{"compound": "amorphous GaZnO_x (Ga/Zn = 1/2)", "system": "Zn atom (neighbours O at 1.94, 2.03, 2.04 and 2.47 Å; H at 1.60 Å; nearest metal Zn at 2.92 Å; 1.6 Å from the defect) at interstitial H (charge -1; as H on metal; nearest metals Zn at 1.6 Å, Zn at 2.0 Å, Zn at 2.4 Å, Ga at 2.5 Å and Ga at 2.9 Å)", "method": "HSE06 on r2SCAN geometries", "remark": "such values missed their lab check; a learned potential made the glass; usually not the lowest form at this charge; includes a lasting rearrangement of the glass", "quadrupole coupling C_Q of ⁶⁷Zn [MHz]": 24.8, "field-gradient asymmetry η": 0.78}
{"compound": "amorphous GaZnO_x (Ga/Zn = 1/1)", "system": "Zn atom (bonded to 4 O; 3.61 Å from the defect) at interstitial H (charge -1; as a hydroxyl; nearest metals Zn at 2.3 Å, Zn at 2.5 Å, Zn at 2.6 Å, Zn at 2.6 Å and Ga at 2.8 Å)", "method": "HSE06 on r2SCAN geometries", "remark": "such values missed their lab check; a learned potential made the glass; metals trap two of the electrons", "quadrupole coupling C_Q of ⁶⁷Zn [MHz]": 20.5}
{"compound": "amorphous InZnO_x (In/Zn = 1/2)", "system": "Zn atom (bonded to 4 O; 3.78 Å from the defect) at an O vacancy holding one H (charge -1; as H on metal; the missing O was bonded to 3 In and 2 Zn; nearest metals In at 1.8 Å, Zn at 2.1 Å, In at 2.3 Å, In at 2.8 Å and Zn at 2.9 Å)", "method": "r²SCAN", "remark": "such values missed their lab check; a learned potential made the glass; it may ionize in a larger cell; metals trap two of the electrons, and in HSE06 such forms are almost never as stable as charge +1", "quadrupole coupling C_Q of ⁶⁷Zn [MHz]": 36.2, "field-gradient asymmetry η": 0.62}
{"compound": "amorphous GaZnO_x (Ga/Zn = 1/5)", "system": "Zn atom (bonded to 4 O; 3.90 Å from the defect) at an O vacancy (charge 0; the missing O was bonded to 4 Zn; nearest metals Zn at 1.5 Å, Zn at 1.5 Å, Zn at 1.9 Å, Zn at 2.4 Å and Zn at 3.4 Å)", "method": "r²SCAN", "remark": "such values missed their lab check; a learned potential made the glass", "quadrupole coupling C_Q of ⁶⁷Zn [MHz]": -17.5, "field-gradient asymmetry η": 0.63}
{"compound": "amorphous Ga-Zn oxide (Ga:Zn = 2:1)", "system": "Zn atom (bonded to 4 O; 3.15 Å from the defect) at an O vacancy (charge 0; the missing O was bonded to 2 Ga and 1 Zn; nearest metals Ga at 1.5 Å, Ga at 1.6 Å, Zn at 2.4 Å, Zn at 3.1 Å and Ga at 3.2 Å)", "method": "LAK on r2SCAN geometries", "remark": "such values missed their lab check; a learned potential made the glass", "quadrupole coupling C_Q of ⁶⁷Zn [MHz]": -26.6}
{"compound": "amorphous InZnO_x (In/Zn = 1/5)", "system": "Zn atom (bonded to 4 O; 3.38 Å from the defect) at interstitial H (charge -1; as a hydroxyl; nearest metals Zn at 2.0 Å, Zn at 2.3 Å, Zn at 2.5 Å, Zn at 2.5 Å and Zn at 2.8 Å)", "method": "LAK on r2SCAN geometries", "remark": "such values missed their lab check; a learned potential made the glass; it may ionize in a larger cell; metals trap two of the electrons, and in HSE06 such forms are almost never as stable as charge +1", "quadrupole coupling C_Q of ⁶⁷Zn [MHz]": 24.7}
{"compound": "In-Ga-Zn oxide (amorphous, 2:1:3 metal atomic ratio)", "system": "Zn atom (bonded to 4 O; 3.15 Å from the defect) at an O vacancy holding one H (charge +1; as H on metal; the missing O was bonded to 3 In and 1 Zn; nearest metals In at 2.0 Å, In at 2.1 Å, Zn at 2.5 Å, In at 2.6 Å and Zn at 3.2 Å)", "method": "r²SCAN", "remark": "such values missed their lab check; a learned potential made the glass", "quadrupole coupling C_Q of ⁶⁷Zn [MHz]": -12.8, "field-gradient asymmetry η": 0.30}
{"compound": "In-Ga-Zn oxide (amorphous, 1:3:6 metal atomic ratio)", "system": "Zn atom (neighbours O at 1.98, 2.03, 2.13 and 2.39 Å; H at 1.69 Å; nearest metal Zn at 2.84 Å; 1.69 Å from the defect) at interstitial H (charge -1; as H on metal; nearest metals Zn at 1.7 Å, Zn at 1.9 Å, Zn at 2.0 Å, Zn at 3.1 Å and Zn at 3.4 Å)", "method": "HSE06 on r2SCAN geometries", "remark": "such values missed their lab check; a learned potential made the glass; usually not the lowest form at this charge; includes a lasting rearrangement of the glass", "quadrupole coupling C_Q of ⁶⁷Zn [MHz]": -20.1, "field-gradient asymmetry η": 0.38}
{"compound": "In-Ga-Zn oxide (amorphous, 1:1:2 metal atomic ratio)", "system": "Zn atom (bonded to 4 O at 1.96 to 2.03 Å), pristine, quenched model 7", "method": "LAK on r2SCAN geometries", "remark": "such values missed their lab check; a learned potential made the glass", "quadrupole coupling C_Q of ⁶⁷Zn [MHz]": 15.2}
{"compound": "In-Ga-Zn oxide (amorphous, 5:1:6 metal atomic ratio)", "system": "Zn atom (bonded to 4 O; 3.01 Å from the defect) at an O vacancy holding one H (charge -1; as H on metal; the missing O was bonded to 1 In and 2 Zn; nearest metals Zn at 1.9 Å, Zn at 2.0 Å, In at 2.4 Å, In at 2.7 Å and Zn at 2.8 Å)", "method": "HSE06 on r2SCAN geometries", "remark": "such values missed their lab check; a learned potential made the glass; metals trap two of the electrons, and in HSE06 such forms are almost never as stable as charge +1", "quadrupole coupling C_Q of ⁶⁷Zn [MHz]": 28.0}
{"compound": "amorphous InZnO_x (In/Zn = 1/3)", "system": "Zn atom (bonded to 3 O; to 4 O without the defect; 3.04 Å from the defect) at interstitial H (charge -1; as a hydroxyl; nearest metals Zn at 2.4 Å, Zn at 2.9 Å, In at 2.9 Å, Zn at 2.9 Å and In at 3.0 Å)", "method": "HSE06 on r2SCAN geometries", "remark": "such values missed their lab check; a learned potential made the glass; it may ionize in a larger cell; metals trap two of the electrons, and in HSE06 such forms are almost never as stable as charge +1; includes a lasting rearrangement of the glass", "quadrupole coupling C_Q of ⁶⁷Zn [MHz]": 53.0}
{"compound": "amorphous InZnO_x (In/Zn = 1/1)", "system": "Zn atom (bonded to 4 O; 3.50 Å from the defect) at interstitial H (charge -1; as H on metal; nearest metals In at 1.8 Å, Zn at 2.6 Å, In at 3.1 Å, Zn at 3.1 Å and Zn at 3.1 Å)", "method": "r²SCAN", "remark": "such values missed their lab check; a learned potential made the glass; usually not the lowest form at this charge", "quadrupole coupling C_Q of ⁶⁷Zn [MHz]": -19.2, "field-gradient asymmetry η": 0.80}